Calculated properties

At the DFT-r2SCAN level, Mg2In3Sn3 in Pmmm shows an abs. cross section per particle volume (small sphere in water, 400–700 nm) of 5.3 μm²/μm³ and an abs. cross section per particle volume (small sphere in water, 700–1350 nm) of 1.3 μm²/μm³.
According to DFT-r2SCAN, NiAu in P4/nmm has an abs. cross section per particle volume (small sphere in water, 400–700 nm) of 21 μm²/μm³ and an abs. cross section per particle volume (small sphere in water, 700–1350 nm) of 3.1 μm²/μm³.
At the DFT-r2SCAN level, La5Rh2Au5 in C2/m shows an abs. cross section per particle volume (small sphere in water, 400–700 nm) of 20 μm²/μm³ and an abs. cross section per particle volume (small sphere in water, 700–1350 nm) of 6.7 μm²/μm³.
According to DFT-r2SCAN, TiRhPdSn in I-4m2 has an abs. cross section per particle volume (small sphere in water, 400–700 nm) of 10 μm²/μm³ and an abs. cross section per particle volume (small sphere in water, 700–1350 nm) of 4.4 μm²/μm³.